DFT results

formula, system, functional, remark, result
Cr + Sr system (two neutral atoms in free space), "lowest electronic state found, unrestricted calculation", scalar-relativistic CCSD(T), unlike r2SCAN's, net number of unpaired spins (1.2 Å apart) 2; net number of unpaired spins (1.3 Å apart) 2; net number of unpaired spins (1.4 Å apart) 2; net number of unpaired spins (1.6 Å apart) 2; net number of unpaired spins (2 Å apart) 6; net number of unpaired spins (2.2 Å apart) 6
an isolated pair of neutral Ga and Lu atoms, "lowest electronic state found, spin-unrestricted", scalar-relativistic PBE0, unlike r2SCAN's, net number of unpaired spins (0.9 Å apart) 4
Mn + Sr system (two neutral atoms in free space), "lowest electronic state found, unrestricted calculation", scalar-relativistic MP2, unlike r2SCAN's, net number of unpaired spins (1.6 Å apart) 1; net number of unpaired spins (2.8 Å apart) 7
P + Rb system (two neutral atoms in free space), "lowest electronic state found, unrestricted calculation", scalar-relativistic r2SCAN, -, net number of unpaired spins (1.1 Å apart) 0.00; net number of unpaired spins (1.2 Å apart) 0.00; net number of unpaired spins (1.3 Å apart) 0.00; net number of unpaired spins (1.4 Å apart) 0.00; net number of unpaired spins (1.5 Å apart) 0.00; net number of unpaired spins (1.6 Å apart) 0.00
V + Te system (two neutral atoms in free space), "lowest electronic state found, unrestricted calculation", scalar-relativistic r2SCAN, "spin-contaminated, so the true ground state's may differ", net number of unpaired spins (0.3 Å apart) 1; net number of unpaired spins (2.2 Å apart) 3
Ti + Sb system (two neutral atoms in free space), "lowest electronic state found, unrestricted calculation", scalar-relativistic MP2, "less sure, as one determinant describes the pair poorly; unlike r2SCAN's", net number of unpaired spins (1.8 Å apart) 1; net number of unpaired spins (2 Å apart) 3
S + Sn system (two neutral atoms in free space), "lowest electronic state found, unrestricted calculation", scalar-relativistic r2SCAN, -, net number of unpaired spins (2 Å apart) 0.00
Li + S system (two neutral atoms in free space), "lowest electronic state found, unrestricted calculation", scalar-relativistic r2SCAN, -, net number of unpaired spins (1.2 Å apart) 1; net number of unpaired spins (1.3 Å apart) 1; net number of unpaired spins (1.4 Å apart) 1; net number of unpaired spins (1.5 Å apart) 1; net number of unpaired spins (1.6 Å apart) 1
Ag + Hf system (two neutral atoms in free space), "lowest electronic state found, unrestricted calculation", scalar-relativistic r2SCAN, "spin-contaminated, so the true ground state's may differ", net number of unpaired spins (2.4 Å apart) 1
I + Re system (two neutral atoms in free space), "lowest electronic state found, unrestricted calculation", scalar-relativistic r2SCAN, -, net number of unpaired spins (1.8 Å apart) 4; net number of unpaired spins (2 Å apart) 4; net number of unpaired spins (2.2 Å apart) 4; net number of unpaired spins (2.4 Å apart) 6
In + Re system (two neutral atoms in free space), "lowest electronic state found, unrestricted calculation", scalar-relativistic r2SCAN, -, net number of unpaired spins (1.1 Å apart) 2; net number of unpaired spins (1.2 Å apart) 2; net number of unpaired spins (1.3 Å apart) 0.00; net number of unpaired spins (1.4 Å apart) 2; net number of unpaired spins (1.5 Å apart) 2; net number of unpaired spins (1.8 Å apart) 4
Cd + Ta system (two neutral atoms in free space), "lowest electronic state found, unrestricted calculation", scalar-relativistic r2SCAN, "spin-contaminated, so the true ground state's may differ", net number of unpaired spins (0.4 Å apart) 1
an isolated pair of neutral B and Se atoms, "lowest electronic state found, spin-unrestricted", scalar-relativistic r2SCAN, -, net number of unpaired spins (0.35 Å apart) 1; net number of unpaired spins (0.4 Å apart) 1; net number of unpaired spins (0.45 Å apart) 1; net number of unpaired spins (0.5 Å apart) 1; net number of unpaired spins (0.6 Å apart) 1; net number of unpaired spins (0.7 Å apart) 1
an isolated pair of neutral K and Ge atoms, "lowest electronic state found, spin-unrestricted", scalar-relativistic r2SCAN, -, net number of unpaired spins (0.5 Å apart) 3; net number of unpaired spins (0.6 Å apart) 3; net number of unpaired spins (0.7 Å apart) 3; net number of unpaired spins (0.8 Å apart) 3; net number of unpaired spins (0.9 Å apart) 1; net number of unpaired spins (1 Å apart) 1
an isolated pair of neutral C and Sc atoms, "lowest electronic state found, spin-unrestricted", scalar-relativistic Hartree-Fock, unlike r2SCAN's, net number of unpaired spins (0.15 Å apart) 3; net number of unpaired spins (0.2 Å apart) 1; net number of unpaired spins (1.5 Å apart) 3
Sc + Kr system (two neutral atoms in free space), "lowest electronic state found, unrestricted calculation", scalar-relativistic Hartree-Fock, unlike r2SCAN's, net number of unpaired spins (0.9 Å apart) 5; net number of unpaired spins (1.2 Å apart) 5
Sb + Hf system (two neutral atoms in free space), "lowest electronic state found, unrestricted calculation", scalar-relativistic Hartree-Fock, unlike r2SCAN's, net number of unpaired spins (0.4 Å apart) 3; net number of unpaired spins (1.5 Å apart) 3
Te + I system (two neutral atoms in free space), "lowest electronic state found, unrestricted calculation", scalar-relativistic PBE0, unlike r2SCAN's, net number of unpaired spins (0.35 Å apart) 1; net number of unpaired spins (0.9 Å apart) 3
Mo + Au system (two neutral atoms in free space), "lowest electronic state found, unrestricted calculation", scalar-relativistic r2SCAN, -, net number of unpaired spins (0.8 Å apart) 5; net number of unpaired spins (0.9 Å apart) 5; net number of unpaired spins (1 Å apart) 5; net number of unpaired spins (1.1 Å apart) 3; net number of unpaired spins (1.2 Å apart) 3; net number of unpaired spins (1.3 Å apart) 3
an isolated pair of neutral Mg and Kr atoms, "lowest electronic state found, spin-unrestricted", scalar-relativistic ωB97M-V, unlike r2SCAN's, net number of unpaired spins (0.7 Å apart) 0.00
N + Co system (two neutral atoms in free space), "lowest electronic state found, unrestricted calculation", scalar-relativistic PBE0, unlike r2SCAN's, net number of unpaired spins (0.9 Å apart) 0.00; net number of unpaired spins (1 Å apart) 0.00
Co + Hg system (two neutral atoms in free space), "lowest electronic state found, unrestricted calculation", scalar-relativistic r2SCAN, -, net number of unpaired spins (0.35 Å apart) 1; net number of unpaired spins (0.4 Å apart) 1; net number of unpaired spins (0.45 Å apart) 1; net number of unpaired spins (0.5 Å apart) 1; net number of unpaired spins (0.6 Å apart) 1; net number of unpaired spins (0.7 Å apart) 1
Li + Zn system (two neutral atoms in free space), "lowest electronic state found, unrestricted calculation", scalar-relativistic r2SCAN, -, net number of unpaired spins (2.2 Å apart) 1; net number of unpaired spins (2.4 Å apart) 1; net number of unpaired spins (2.6 Å apart) 1
an isolated pair of neutral Ca and Se atoms, "lowest electronic state found, spin-unrestricted", scalar-relativistic Hartree-Fock, unlike r2SCAN's, net number of unpaired spins (1.3 Å apart) 2; net number of unpaired spins (1.6 Å apart) 2
an isolated pair of neutral Sb and Cs atoms, "lowest electronic state found, spin-unrestricted", scalar-relativistic MP2, unlike r2SCAN's, net number of unpaired spins (0.6 Å apart) 2; net number of unpaired spins (2.6 Å apart) 0.00
P + Cd system (two neutral atoms in free space), "lowest electronic state found, unrestricted calculation", scalar-relativistic CCSD(T), unlike r2SCAN's, net number of unpaired spins (2.2 Å apart) 1
an isolated pair of neutral B and Ir atoms, "lowest electronic state found, spin-unrestricted", scalar-relativistic r2SCAN, -, net number of unpaired spins (0.2 Å apart) 0.00; net number of unpaired spins (0.25 Å apart) 0.00; net number of unpaired spins (0.3 Å apart) 0.00; net number of unpaired spins (0.35 Å apart) 0.00; net number of unpaired spins (0.4 Å apart) 0.00; net number of unpaired spins (0.45 Å apart) 0.00
Al + La system (two neutral atoms in free space), "lowest electronic state found, unrestricted calculation", scalar-relativistic MP2, unlike r2SCAN's, net number of unpaired spins (0.25 Å apart) 4; net number of unpaired spins (1.2 Å apart) 0.00; net number of unpaired spins (2.4 Å apart) 0.00
H + Xe system (two neutral atoms in free space), "lowest electronic state found, unrestricted calculation", scalar-relativistic r2SCAN, -, net number of unpaired spins (1.2 Å apart) 1; net number of unpaired spins (1.3 Å apart) 1; net number of unpaired spins (1.4 Å apart) 1; net number of unpaired spins (1.5 Å apart) 1; net number of unpaired spins (1.6 Å apart) 1; net number of unpaired spins (1.8 Å apart) 1
isolated S⁰–S⁰ atom pair, "lowest electronic state found, unrestricted calculation", scalar-relativistic r2SCAN, -, net number of unpaired spins (0.15 Å apart) 0.00; net number of unpaired spins (0.2 Å apart) 0.00; net number of unpaired spins (0.25 Å apart) 0.00; net number of unpaired spins (0.3 Å apart) 0.00; net number of unpaired spins (0.35 Å apart) 0.00; net number of unpaired spins (0.8 Å apart) 2
Co + Xe system (two neutral atoms in free space), "lowest electronic state found, unrestricted calculation", scalar-relativistic MP2, unlike r2SCAN's, net number of unpaired spins (2.2 Å apart) 1
P + Zn system (two neutral atoms in free space), "lowest electronic state found, unrestricted calculation", scalar-relativistic r2SCAN, -, net number of unpaired spins (0.2 Å apart) 1; net number of unpaired spins (0.25 Å apart) 1; net number of unpaired spins (0.3 Å apart) 1; net number of unpaired spins (0.35 Å apart) 1; net number of unpaired spins (0.4 Å apart) 1; net number of unpaired spins (0.45 Å apart) 1